AlN, Cr$_{Al}$ defect, charge +2, spin 1/2, about Cs symmetry, nucleus: Al with 4 N at 1.87 to 1.97 Å, 3.12 Å from the atom with the most spin, mean of 2 alike by DD-PBE0 on HSE06 geometries (remark: the isotropic part lacks core polarization) => ²⁷Al isotropic hyperfine coupling constant 10.3 MHz, axial part b of the aluminum-27 hyperfine interaction (A∥ = A$_{iso}$ + 2b) 1.45 MHz
alpha-Al2O3 [R-3c], Hf on Al's site next to a vacancy of O, charge -1, spin 1, about C1 symmetry, nucleus: Al with 5 O at 1.88 to 2.02 Å, 3.02 Å from the atom with the most spin by DD-PBE0 on HSE06 geometries (remark: the ground state is unsure; the isotropic part lacks core polarization) => ²⁷Al isotropic hyperfine coupling constant 63.7 MHz, axial part b of the aluminum-27 hyperfine interaction (A∥ = A$_{iso}$ + 2b) 3.97 MHz